DFT results

| crystal | system | theory | remark | ΔE_B(Zn 1s, initial state) with respect to the pristine-film Zn average [eV] | initial-state Zn 1s core-level shift (CLS) from the same atom's binding energy in the pristine structure [eV] |
|---|---|---|---|---|---|
| a-InGaZnO4 (low density, 4.75 g/cc) | Zn atom (bonded to 4 O; 3.02 Å from the defect) at an O vacancy (charge 0; the missing O was bonded to 1 In and 3 Zn; nearest metals Zn at 1.6 Å, In at 1.6 Å, Zn at 2.3 Å, Zn at 3.0 Å and Zn at 3.1 Å) | r²SCAN | not checked against measurements; a learned potential made the glass; includes a lasting rearrangement of the glass; with the core hole its sign may differ | 0.32 | -0.31 |